{"compound": "an extra Ru atom in amorphous Mo2C", "system": "relaxed from the largest voids, mean over sites", "method": "DFT (r2SCAN)", "remark": "not checked against measurements; a learned potential made the glass", "solution energy (against bulk Ru) [eV]": 0.88}
{"compound": "single Ru_Si defect 0.5 Å beneath the Si-terminated t-MoSi₂(112) surface", "method": "r2SCAN+rVV10 on rescaled rev-vdW-DF2 geometries", "remark": "the same calculation in rev-vdW-DF2 missed its lab check on pure metals; metastable, as a structure with a displaced host atom lies lower", "substitution energy (Ru taken from solid Ru, Si returned to solid Si) [eV]": 1.00, "segregation energy (from the like site 4.4 Å deep, negative if this site is favored) [eV]": -1.72}
{"compound": "amorphous In-Ga-Zn oxide (In:Ga:Zn = 1:1:4)", "system": "O atom (neighbours Zn at 1.90 Å (which has 3 O), Ga at 1.93 Å (5 O), In at 2.16 Å (4 O); 2.15 Å from the defect) at an O vacancy (charge +2; the missing O was bonded to 1 In and 3 Zn; nearest metals In at 1.6 Å, Zn at 2.5 Å, Zn at 2.5 Å, Zn at 2.7 Å and Ga at 3.0 Å), 1 eV broadening, energy scale calibrated to ZnO's measured peak", "method": "r2SCAN with half a core hole", "remark": "such values missed their lab check; a learned potential made the glass", "onset of the O K-edge absorption (where the cross-section reaches 0.25 Mb) [eV]": 531.18, "centroid of the O K-edge absorption (over 528 to 548 eV) [eV]": 538.71, "peak energy of the O K-edge absorption (1st of 5 peaks) [eV]": 533.3, "peak energy of the O K-edge absorption (2nd of 5 peaks) [eV]": 535.8, "peak energy of the O K-edge absorption (3rd of 5 peaks) [eV]": 538.4, "peak energy of the O K-edge absorption (4th of 5 peaks) [eV]": 541.1}
{"compound": "GaAs (gallium(III) arsenide)", "system": "nickel interstitial defect (Niᵢ)", "method": "DD-RSH-CAM", "distance from the Ni atom to its nearest neighbour, As (charge +2) [Å]": 2.48, "distance from the Ni atom to its nearest neighbour, As (charge +1) [Å]": 2.40}
{"compound": "isolated Mo⁰–Ta⁰ atom pair", "system": "lowest electronic state found, head-on collision, by centre-of-mass energy", "method": "scalar-relativistic ωB97M-V", "remark": "not checked against measurements; lacks spin-orbit coupling, which matters here", "distance of closest approach (at 1 eV) [Å]": 1.706, "distance of closest approach (at 3 eV) [Å]": 1.643, "distance of closest approach (at 10 eV) [Å]": 1.519, "distance of closest approach (at 30 eV) [Å]": 1.360, "distance of closest approach (at 100 eV) [Å]": 1.144}
{"compound": "hcp Ru(0001) / about 10 Å of melt-quenched TaN / fcc Cu(111) junction", "system": "the lowest in energy of 3 small samples, listed from the bottom up, matched at 12:13 surface cells, strained by up to 1.4%, each crystal's close-packed rows turned from the last one's by 16°", "method": "PBEsol + Landauer transport", "remark": "the same calculation in r2SCAN missed its lab check on sharp joins of pure metals; a learned potential made the glass", "specific resistance [fΩ m²]": 4.40, "mean electron reflection probability (incident from the lower Ru) [%]": 88.7, "mean electron reflection probability (incident from the upper Cu) [%]": 82.5, "Landauer conductance per area [×10¹⁵ S/m²]": 0.1945}
{"compound": "distorted cubic TaN(100), bare, with adsorbed O₃", "system": "coverage 0.65 per nm², intact", "method": "r2SCAN+rVV10", "remark": "the thin slab distorts; the surface is metastable, as it has a lower form; at best metastable, as a reacted form is lower in r2SCAN+rVV10", "deformation energy of the surface [eV]": 0.83, "deformation energy of the adsorbate [eV]": 1.45, "interaction energy of the deformed adsorbate and surface [eV]": -8.36, "nonlocal dispersion term of the adsorption energy [eV]": -0.19, "zero-point energy change on adsorption [eV]": 0.03, "highest harmonic wavenumber of the adsorbate [cm-1]": 825}
{"compound": "Cu solute at the (112̄1)[11̄00] symmetrical tilt grain boundary in hcp Ru", "system": "substituting for Ru 3.2 Å from the boundary plane, one solute atom per 0.84 nm²", "method": "DFT (r2SCAN)", "remark": "this method missed its lab check", "segregation energy from a substitutional site in bulk Ru (negative if bound) [eV]": -0.16}